Simulation summary

When a (0 1 0)-oriented surface of Br3 Li1 Sn1 (P2_1/m) (6.5 Å thick layer) is calculated with MS-PBEl, the ionization potential is 5.89 eV. When a sheet of ZrP2O6F2 (P-3m1) (3 layers) is calculated with vdW-DF2, the ionization potential is 8.35 eV. We ran HISS on a (0 1 0)-oriented surface of La2 N4 W1 (Fddd) (13.3 Å thick layer) and found that its ionization potential is 5.09 eV. We ran HISS+SOC on a freestanding sheet of Ga3 S1 Se1 Te1 (Cm) (2-layer stack) (remark: doubtful) and found that its ionization potential is 5.51 eV.